At the LDA level, Hf on the Zr site (HfZr) in rock-salt ZrC in Fm-3m, cubic (1/16 substitution) (remark: doubtful: it includes the strain energy of another functional's geometry) shows a substitution energy of -0.13 eV.

At the PBEsol level, the (0001) surface of MoRu3 in P63/mmc (4.3 Å film) shows a surface energy of 2.72 J/m2.

According to PW91, a neutral missing Mg atom (VMg) in B2 AuMg (32-atom supercell) (remark: doubtful) has a density of states within about 0.4 eV of the Fermi level of 0.300 states/eV per atom.

According to PET-OMat-S (machine-learned potential), ordered Si0.5Sn0.5 in P63mc, hexagonal has a volume of 28.0 Å³/atom.

At the PBE level, a neutral O interstitial in Si3C in P-4m2 (32-atom cell) shows a density of states within about 0.4 eV of the Fermi level of 0.147 states/eV per atom.

At the PBEsol level, the (010) face of MoW2Ta2 in Cm, monoclinic (film 9.0 angstroms in thickness) shows a density of states within about 0.2 eV of the Fermi level of 0.758 states/eV per atom.

According to PBE, a neutral Ti-on-Nb antisite (TiNb) (site 1 of 2) in Al9Nb3Ti4 in P4/mmm, tetragonal (32-atom simulation cell, with respect to the elemental phases) (remark: doubtful: it includes the strain energy of another functional's geometry) has a formation energy of -0.31 eV.

At the PBEsol level, Ge on the Si site (GeSi) (next to 2 Co, 2 Ni and 6 Si) in Ni3CoSi8 in Cmmm, orthorhombic (1/16 substitution) shows a substitution energy of 0.68 eV.

According to r2SCAN, the (110) face of zinc-blende BAs (film 11.8 angstroms in thickness) has a computed smallest direct gap of 1.531 eV. Measurements on bulk BAs (F-43m) find a smallest direct gap of 4.12 eV (298 K, ellipsometry).

According to PBE0@PBE, the (10-10) face of 4H-SiC (10.7-Å-thick slab passivated with hydrogen) has a computed band gap of 4.22 eV. Experimentally, bulk SiC (4H, P63mc) has a band gap of 3.27 eV.

According to PBE+U, the (001) face of wolframite-type WNiO4 (film 9.8 angstroms in thickness) has a largest spin moment on one atom of 1.726 μB.

At the PBE0@PBE level, NbTaO5 in Cm, monoclinic shows a computed band gap of 5.38 eV.

At the MACE-MPA-0 (machine-learned potential) level, the (100) face of PtCoSi2 in Pmn21, orthorhombic (film 10.3 angstroms in thickness) shows a surface energy of 1.88 J/m2.

According to SCAN, WNbS3Se in Pmm2, orthorhombic has a density of states within about 0.4 eV of the Fermi level of 0.370 states/eV per atom.

According to PW91, In2TeS in Pmn21 (remark: doubtful: the k-points may have missed a band edge, or a crossing of bands) has an electron effective mass of 0.22 m_e.

At the PBE level, the (100) face of PtCoGe2 in Pmn21, orthorhombic (film 5.4 angstroms in thickness) shows a mean distance to the nearest neighbour of 2.381 Å, a distance between the film's outermost nuclei of 3.644 Å and a shortest distance between two atoms of 2.326 Å.

At the optB88-vdW level, a neutral Se vacancy (next to 3 Ta) in TaMoSe4 in P-6m2 (24-atom cell, from the pure elements) (remark: doubtful: it includes the strain energy of another functional's geometry) shows a formation energy of 2.52 eV.

According to rev-vdW-DF2, a neutral missing Se atom (VSe) in rhombohedral GeSe in R3m, rhombohedral (Ge-rich environment, 32 atoms per supercell) has a formation energy of 1.60 eV.

At the EAM (force field) level, a neutral Au interstitial in Au in Fm-3m (27-atom cell, from the pure elements) shows a formation energy of 4.07 eV.

At the PBEsol level, TiNbGe2Si2 in F222 shows a formation energy of -0.56 eV/atom.

According to PBE, a 2D form of ordered BiSbTe1.5Se1.5 has an electron affinity of 4.86 eV.

At the LDA level, the (010) face of AlIn2PSb2 in Cm, monoclinic (film 6.6 angstroms in thickness) shows an electron affinity of 4.86 eV.

At the r2SCAN level, Al3InSb4 in P-43m shows a computed band gap of 1.19 eV.

According to PBE+D3(BJ), a thin film exposing the (0001) face of SiO2 (approx. thickness 7 Å, Se instead of the outermost O) has a computed smallest direct gap of 2.484 eV.